| Formula | Space group | System | Theory | Remark | Result |
|---|---|---|---|---|---|
| NbMoGe2Si2 | Amm2 | - | PBEsol | - | bulk modulus B_0 183 GPa |
| MoPt | Pmma | +0.5% uniaxial strain along [001] | LAK | - | near-Fermi-level density of states (DOS, window half-width ≈ 0.2 eV) 0.583 states/eV per atom; mean Fermi velocity ⟨v_F⟩ 4.440 10⁵ m/s; strain energy E_s 0.430 meV/atom; σ (uniaxial, tension positive) 1.960 GPa |
| HfZrPtS6 | P3m1 | - | r²SCAN+D3(BJ) | - | unit cell dimension a 3.608 Å; unit cell dimension c 16.91 Å; theoretical density 5.722 g cm⁻³; mean nearest-neighbour (NN) spacing 2.495 Å; minimum distance from Hf to its nearest neighbors 2.535 Å; maximum first-shell bond length around hafnium 2.536 Å |
| La3HfSc2Ga6 | Cmmm | - | HISS | doubtful: the cell and its end members may not have kept one structure | ΔE_mix vs. P4/mmm LaScGa2 and P4/mmm LaHfGa2 -2.311 meV/atom |
| LiSr2AuO4 | P4/mmm | - | optB86b-vdW | - | formation energy from the elements -2.11 eV/atom |
| HgSnN2 | I-42d | - | PBEsol | - | elastic constant C44 58.87 GPa; Poisson's ratio ν_H in the Hill approximation 0.354; longitudinal sound speed in the polycrystalline material 4.467 km s⁻¹; polycrystalline shear wave velocity 2.125 km s⁻¹; Debye temperature Θ_D from the average sound velocity 282.5 K |
| NbRhPtAg | I-4m2 | - | r2SCAN | - | 300 K lattice-scattering resistivity in the basal plane 13.13 μΩ·cm; phonon resistivity ρ_ph parallel to c at T = 300 K 7.656 μΩ·cm; electron-phonon coupling constant λ 0.218; electronic mean free path at T = 300 K 11.83 nm |
| Rb2CsTeH | P4/mmm | - | LDA | - | electron band mass 0.38 mₑ |
| RuWP2 | P63/mmc | - | PBEsol | - | bulk modulus B_0 248 GPa |
| ordered Cu2Sn0.5Ge0.5S3 | Cm | +3% isotropic strain within the (100) plane | PBEsol | without LO-TO splitting | highest optical phonon frequency at Γ 339 cm^-1 |
| L12 VRh3 | - | - | PET-OMAD-S (machine-learned potential) | - | Hill shear modulus 161.6 GPa; modulus of elasticity (Hill average) 403.5 GPa; elastic constant C11 422.4 GPa; elastic constant C12 189.5 GPa; elastic constant C44 201.3 GPa; Poisson's ratio ν_H in the Hill approximation 0.248 |
| FrInTe2 | P63/mmc | constrained to the FrLuTe2 lattice | PET-MAD-S 1.6 (machine-learned potential) | without LO-TO splitting | highest optical phonon frequency at Γ 150 cm^-1 |
| CsZnSb | P-6m2 | - | HSE06 | - | calculated min. direct gap 1.111 eV |
| Sc3In3AlN7 | R3m | - | PBEsol | - | lowest zone-centre optic mode frequency (negative when imaginary) 67.06 cm^-1 |
| TiTa4 | R-3m | - | HSE06 | - | atomic volume 17.9 Å3/atom |
| TbMnCoSi2 | I-4m2 | - | r2SCAN | - | atomic volume 15.4 Å3/atom |